First-principles data

- HgZn3S3Se [No. 156], uniaxial [1-100] strain of +3%, laterally clamped: DFT-PBEsol mean nearest-neighbour (NN) spacing 2.382 angstrom, shortest S–neighbor distance in the first coordination shell 2.327 angstrom, first-shell S bond distance (max.) 2.536 angstrom
- Fe2ZrSi2 [No. 139], (001) in-plane biaxial strain of +2.4%, no out-of-plane cell relaxation: DFT-PBEsol mean nearest-neighbour (NN) spacing 2.401 angstrom, shortest Fe–neighbor distance in the first coordination shell 2.249 angstrom, first-shell Fe bond distance (max.) 2.249 angstrom
- Fe2SbCl, nanosheet, in the unit cell of Fe2AsCl: DFT-PBEsol mean nearest-neighbour (NN) spacing 2.462 angstrom, vertical height h between the lowest and highest atoms 3.691 angstrom, mean bond length between the Sb site and its 4 nearest neighbours 2.618 angstrom
- Hf2ZrTiSi4 [No. 6], (100) in-plane biaxial strain of +1.5%, no out-of-plane cell relaxation: DFT-PBEsol mean nearest-neighbour (NN) spacing 2.571 angstrom, shortest Hf–neighbor distance in the first coordination shell 2.664 angstrom, first-shell Hf bond distance (max.) 2.927 angstrom